Calculated properties

At the DFT-PBEsol level, rutile TiO2 with 6 Sn for Ti in 8 formula units (one quasi-random cell, stress-free, space group Cm, the ideal rutile cell's axes a ≤ b) (remark: not checked against measurements) shows a lattice constant a of 4.729 Å, a b-axis lattice constant of 4.729 Å, a unit-cell dimension c of 3.150 Å, a volume per formula unit of 35.22 Å^3 and a max. cell-angle deviation from 90° of 0.1 °.
According to rev-vdW-DF2, the reaction Cu(Me-amd)* + O* → Cu(CH3NC(CH3)NCH2)* + OH* on Cu(111) (Me-amd: N,N'-dimethylacetamidinate) (remark: this method puts whole depositions too far uphill) has a reaction energy with each species adsorbed separately of 0.03 eV.
According to rev-vdW-DF2//r2SCAN+rVV10, SiH2Cl2 adsorbed on Ge(100)-(2×1), with one Cl on each dimer atom (coverage 0.78 per nm², intact) (remark: not checked against measurements) has an adsorption energy (negative if bound) of -0.22 eV.
At the DD-r2SCAN level, the hydrogen interstitial paired with strontium on the hafnium site in baddeleyite-type HfO2 (total magnetization (μB): 1 for q = 0, 0 for q = -1) (remark: one charge is never the lowest (negative U); from an extrapolated curve; such values missed their lab check) shows a ΔE_rel at q = 0, initial geometry q = -1 of 1.37 eV and a dimensionless Huang–Rhys coupling constant S for the defect relaxing in charge state 0 from its charge -1 geometry of 42.
At the r2SCAN on HSE06 geometries level, C on N's site next to C on N's site in beta-Si3N4 (P63/m) (charge -1, spin 1/2, on the N site with 3 Si at a mean 1.73 Å and the N site with 3 Si at a mean 1.73 Å, about C3h symmetry, nucleus: C with 3 Si at 1.78 Å, part of the defect and with the most spin, mean of 2 alike) (remark: this charge is never the stable one; in a test radical the isotropic part was over 25% off the all-electron value) shows an isotropic ¹³C hyperfine coupling constant of 94.1 MHz and an axial component b of the carbon-13 hyperfine tensor (A∥ = a + 2b) of 40.4 MHz.
According to LC-ωPBE-D3(BJ)/SMD//B3LYP-D4, the aqueous cleavage of the Si-H bond of Si(GeH3)2(SiH3)-H (a cluster model of SiGe) by F⁻ (3 further explicit waters, etchant at 1 mol/L, associative path) (remark: this method missed its lab check) has a G(reactant complex) − G(separated reactants) at 25 °C of 36.2 kJ mol⁻¹, a G_rel of the 1st TS (forming Si–F bond, 25 °C, zero at separated reactants) of 67.9 kJ mol⁻¹, a Gibbs free energy change for forming the intermediate adduct from the separated reactants at 25 °C of 64.5 kJ mol⁻¹, a free energy of the second transition state (Si–H bond breaking and hydrogen transfer) with respect to the isolated reactants at 25 °C of 135.5 kJ mol⁻¹ and a Gibbs free energy of the product complex relative to the separated reactants at 25 °C of 13.3 kJ mol⁻¹.
According to HSE06 on r2SCAN geometries, an O atom (bonded to 1 In and 2 Ga; 3.91 Å from the defect) at interstitial H (charge -1; as a hydroxyl; nearest metals Zn at 2.5 Å, In at 2.6 Å, Zn at 2.6 Å, In at 3.0 Å and Zn at 3.0 Å) in InGaZnO4 (amorphous, low density, 4.75 g/cm³) (remark: such values missed their lab check; a learned potential made the glass; it may ionize in a larger cell; metals trap two of the electrons, and in HSE06 such forms are almost never as stable as charge +1) has a ¹⁷O QCC (C_Q) of 5.47 MHz.
At the DFT-HSE06 level, O interstitial near the amorphous HfO2/amorphous InGaZnO4 interface (1.8 Å into the amorphous HfO2 from interface 1, bonded to 3 Hf at charge +2, bonded to 1 Ga + 2 Hf + 1 In at charge -2) (remark: one site in one model; the defect moves or rebonds away from this site; its depth differs with its charge; this method missed its lab check) shows an effective correlation energy U_eff at charge state -1 of -1.88 eV.
At the DD-RSH-CAM level, potassium on the carbon site in 3C-SiC (remark: this charge state isn't settled) shows a minimum K–Si interatomic distance in charge state +1 of 2.64 Å, an off-center displacement of K (charge state +1) of 0.02 Å, a minimum K–Si interatomic distance in charge state 0 of 2.67 Å and an off-center displacement of K (charge state 0) of 0.03 Å.
At the HSE06 at r2SCAN's lattice level, the hydrogen interstitial paired with a titanium monovacancy in anatase TiO2 (q = -3, point group C1) shows a d(H–O) at the defect of 0.980 Å and a H···A distance (A = nearest acceptor faced by the defect H, here O) of 1.769 Å.
At the RPBE level, the Cu-doped Σ7 (321)[-111] symmetric tilt grain boundary of fcc Rh (with 1.23 solute atoms per square nanometre) (remark: the same calculation in r2SCAN missed its lab check) shows a segregation energy at the most favorable segregation site, referenced to the lowest-energy bulk Rh site (negative means segregation is favorable) of -0.18 eV.
According to r2SCAN-D4//PBE0-D3(BJ), the gas-phase reaction Ti(C5Me5)(NMe2)3 → Ti(C5Me5)H(NMe2)2 + MeN=CH2 (remark: not checked against measurements) has a ΔH‡ (298 K), one step of 202.8 kJ mol⁻¹.
According to rev-vdW-DF2 with HSE06 band edges, Ti on Zr's site in HfZrO4 (P-1) (an ordered alloy, with the pure elements as reservoirs) (remark: not checked against measurements) has a formation energy for EF in the middle of the band gap of 1.58 eV and an equilibrium charge state for a mid-gap Fermi level of 0.00 e.
According to DD-r2SCAN, Os on Zr's site in monoclinic ZrO2 (P21/c) (net spin 3 μB at charge +1 and 2 μB at charge 0) (remark: from an extrapolated curve; such barriers missed their lab check, and real ones can be far lower) has a ΔEb for electron capture, q = +1 (classical, from potential energy curves along the configuration coordinate) of 1.27 eV.
According to B2GP-PLYP-D3(BJ)//ωB97X-D3(BJ), the reaction SiClI2(g) + e⁻ → SiI2⁻(g) + Cl(g) (remark: not checked against measurements) has a thermodynamic threshold (T = 0 K) of 1.21 eV.
According to HISS + transition-state theory with a kT/h prefactor, a N3≡Ga• dangling bond near the Al2O3/Al0.25Ga0.75N(0001) interface (0.9 Å into the Al0.25Ga0.75N from interface 1, the Ga face, (0001), of Al0.25Ga0.75N against Al2O3, total charge 0, reaction: Ga• + NH3 → Ga-NH2 + H) (remark: one path at one site in one model; the released atom ends up bonded, not free; not checked against measurements) has a zero-point-corrected log10 of the reverse reaction rate in s⁻¹ at 125 °C of 7.9 and a zero-point-corrected log10 of the reverse reaction rate in s⁻¹ at 400 °C of 10.2.